First-principles data

formula  space group  system  measured  theory  remark  result
Cu₃Co₂Ni₃  P4̄m2  -  -  EAM (force field)  -  lowest optical phonon frequency at Γ (imaginary shown as negative) 142.4 cm^-1
Ba2SrSeO6  R-3  on the lattice of Ba2SrTeO6  -  PBEsol  -  lowest optical phonon frequency at Γ (imaginary shown as negative) 49.01 cm^-1; direction-averaged optical dielectric constant 4.170; mean long-wavelength refractive index 2.042; birefringence Δn (ne − no) 0.001
AlBP2  P-4m2  -  -  SevenNet-0 (machine-learned potential)  -  lowest optical phonon frequency at Γ (imaginary shown as negative) 196.6 cm^-1
TaS2  -  sheet, +3.2% biaxial strain in its plane  -  PET-MAD-S 1.6 (machine-learned potential)  -  lowest optical phonon frequency at Γ (imaginary shown as negative) 206.8 cm^-1
Pb₂TiSnO₆  Fm3̄m  -  -  MACE-MPA-0 (machine-learned potential)  -  lowest optical phonon frequency at Γ (imaginary shown as negative) -142.5 cm^-1
ordered W₀.₅Mo₀.₅  Cmmm  -1.6% [001] uniaxial strain  -  PET-OMat-S (machine-learned potential)  -  lowest optical phonon frequency at Γ (imaginary shown as negative) 142.9 cm^-1
trigonal selenium  P3₁21  -  -  PET-MAD-S 1.6+D3(BJ) (machine-learned potential)  -  lowest optical phonon frequency at Γ (imaginary shown as negative) 94.36 cm^-1
LuPb₂TaO₆  R3  -  -  PBEsol  -  lowest optical phonon frequency at Γ (imaginary shown as negative) 52.05 cm^-1
WPb₂  P6₂22  -  -  r²SCAN  -  lowest optical phonon frequency at Γ (imaginary shown as negative) 37.92 cm^-1
BaSnTe₂  R3̄m  -  -  revPBE  -  lowest optical phonon frequency at Γ (imaginary shown as negative) 45.60 cm^-1
ordered InAs₀.₄Sb₀.₆  R3m  -  -  PET-OMAD-S (machine-learned potential)  -  lowest optical phonon frequency at Γ (imaginary shown as negative) 26.58 cm^-1
RuO2  P42/mnm  -  -  GFN1-xTB (tight binding)  -  lowest optical phonon frequency at Γ (imaginary shown as negative) 156.1 cm^-1
WRuN₂  Cc  -  -  PET-OMat-S (machine-learned potential)  -  lowest optical phonon frequency at Γ (imaginary shown as negative) 82.63 cm^-1
R8 silicon  R3̄  under biaxial strain of +1% in the (0001) plane  -  spline MEAM (force field)  doubtful: this method may have relaxed the cell to another structure than the given one  lowest optical phonon frequency at Γ (imaginary shown as negative) 190.2 cm^-1
Ca2ZrTiO6  Pmm2  -  -  SevenNet-l3i5 (machine-learned potential)  doubtful: it relaxed to a cell whose proportions differ from the given one's by over 8%  lowest optical phonon frequency at Γ (imaginary shown as negative) 73.33 cm^-1
LaAu  Cmcm  biaxially strained by +1% in the (001) plane, cell otherwise fixed  -  PET-OMat-S (machine-learned potential)  -  lowest optical phonon frequency at Γ (imaginary shown as negative) 55.29 cm^-1
B2 ruthenium aluminide  Pm3̄m  biaxially strained by +2% in the (111) plane, cell otherwise fixed  -  PBEsol  -  lowest optical phonon frequency at Γ (imaginary shown as negative) 287.9 cm^-1
Cd2AsCl  P3m1  -1% uniaxial strain along [0001]  -  PBEsol  -  lowest optical phonon frequency at Γ (imaginary shown as negative) 29.98 cm^-1
lanthanum aluminate  I4/mcm  under biaxial strain of +3% in the (001) plane  unstrained LaAlO3 (R-3c): refractive index 2 (single crystal, at 611 nm); unstrained LaAlO3 (phase not stated): electronic permittivity 4  PBE  -  lowest optical phonon frequency at Γ (imaginary shown as negative) -95.06 cm^-1; direction-averaged optical dielectric constant 4.710; mean long-wavelength refractive index 2.170; birefringence Δn (ne − no) 0.020
VWO5  I4mm  -  -  CHGNet 0.3.0 (machine-learned potential)  -  lowest optical phonon frequency at Γ (imaginary shown as negative) -216.2 cm^-1
As4O4SeTe  C2/m  -  -  MACE-MPA-0 (machine-learned potential)  -  lowest optical phonon frequency at Γ (imaginary shown as negative) -210.3 cm^-1
WSTe  P6̄m2  under biaxial strain of +2.4% in the (0001) plane  -  PBE+D3(BJ)  -  lowest optical phonon frequency at Γ (imaginary shown as negative) 28.79 cm^-1
orthorhombic perovskite magnesium metagermanate  -  -  MgGeO3 (phase not stated): refractive index 1.755 (at 589 nm, middle principal value)  PBEsol  -  lowest optical phonon frequency at Γ (imaginary shown as negative) -65.12 cm^-1; direction-averaged optical dielectric constant 4.027; mean long-wavelength refractive index 2.007
YGa₃  Pm3̄m  -  -  r²SCAN  -  lowest optical phonon frequency at Γ (imaginary shown as negative) 81.14 cm^-1